ordered CsSn0.5Ge0.5Br3(10-14) (R3) was studied in r2SCAN+rVV10, where its surface energy equals 0.2 J/m2.

Within r2SCAN, Bi11InPd6 (Cm) is found to have a bulk modulus of 57 GPa.

Within r2SCAN+rVV10, MgInAlS4 (Pnma) is found to have a formation energy of -1.2 eV/atom.

Within r2SCAN, BeLi3Na3S4 (P63mc) is found to have a shear modulus of 27 GPa and a Young's modulus of 67 GPa.

Within r2SCAN, Ti2SiN (P63/mmc) is found to have a bulk modulus of 193 GPa.

Within r2SCAN, Cu9O2 (P-4m2) is found to have a formation energy of -0.2 eV/atom.

YSi3 (I4/mmm) (elements: metals) was studied in r2SCAN, where its energy of the cheapest swap of two unlike atoms equals 2.68 eV.

Al2PtLi2 (I4/mmm) was studied in r2SCAN, where its calculated band gap equals 0.0 eV.

Within r2SCAN, Ge2SiN4 (R-3) is found to have a net magnetic moment of 0.0 μB/atom.

Nd7ThRu8O24 (Pm) was studied in r2SCAN, where its bulk modulus equals 201 GPa.

TaZnO3 (P-1) was studied in r2SCAN, where its bulk modulus equals 161 GPa.

Within r2SCAN, Ti3Ru4Sb2 (R3m) is found to have a formation energy of -0.7 eV/atom.

Al2OsLa (Cmcm) was studied in PBEsol, where its volume equals 20 Å³/atom.

Ga2ScY (Cmcm) was studied in r2SCAN, where its net magnetic moment equals 0.0 μB/atom.

Within r2SCAN+U, ScFeCa2O5 (Pmc21) is found to have a net magnetic moment of 0.0 μB/atom.

Al2CuPS2 (I-4m2) was studied in r2SCAN, where its density equals 3.09 g/cm³, its energy above competing phases equals 20 meV/atom and its cohesive energy equals 4.27 eV/atom.

A neutral V(Se) center in rhombohedral GeSe (R3m) (Se-rich) was studied in r2SCAN+D4, where its formation energy equals 2.0 eV.

Within HSE06, LaTlO3 (P63cm) is found to have a calculated least direct gap of 2.47 eV and a calculated band gap with spin-orbit coupling of 2.42 eV.

Within r2SCAN, SnScO2(01-18) (R-3m) is found to have a work function of 3.9 eV.

AlScO3 (P63/mmc) was studied in HSE06, where its calculated band gap equals 5.9 eV.

Hg2Nb3B4 (P-3m1) was studied in r2SCAN, where its net magnetic moment equals 0.0 μB/atom.

Nb2Ba2O7(010) (Cmc21) was studied in PBEsol, where its ionization energy equals 6.9 eV.

VTaSr2O6 (I4/m) was studied in r2SCAN+U, where its bulk modulus equals 173 GPa.

In experiments on Si3N4 (phase not stated), the mean surface energy is 1.8 J/m² (powder, clean, not oxidised). Si3N4 (R-3) was studied in r2SCAN (remark: with most of the surface rearranged), where its mean surface energy of the equilibrium shape equals 1.81 J/m², its share of the equilibrium shape on its main form of face equals 71 %, its flatness of the equilibrium shape equals 1, its elongation of the equilibrium shape equals 1.6, its sphericity of the equilibrium shape equals 0.87 and its formation energy of a 5 nm particle equals -0.979 eV per atom.

Within HSE06, K8SiTe3F6 (Pm-3m) is found to have a formation energy of -2.2 eV/atom.

Within r2SCAN+rVV10, Bi3LiO8 (Cmmm) is found to have a bulk modulus of 118 GPa.

Within r2SCAN, Mo6CaNa2Se8 (P1) is found to have a net magnetic moment of 0.0 μB/atom.

Within r2SCAN, CoNi2PtSi8 (P4/mmm) is found to have a density of 6.10 g/cm³, an energy above competing phases of 28 meV/atom, a cohesive energy of 5.14 eV/atom and a states at Fermi level of 0.15 per eV per atom.

Mg5SnV12O36 (C2/m) was studied in r2SCAN, where its net magnetic moment equals 0.0 μB/atom.

Al16O23 (C2) was studied in r2SCAN+rVV10, where its density equals 3.94 g/cm³, its energy above competing phases equals 50 meV/atom and its cohesive energy equals 6.48 eV/atom.

Within r2SCAN, Sn5As6 (R-3m) (NSP calculation) is found to have a density of 6.47 g/cm³, a cohesive energy of 3.06 eV/atom and a states at Fermi level of 0.257 per eV per atom.

IrRuSbTeS2 (P21) was studied in r2SCAN+rVV10, where its bulk modulus equals 152 GPa.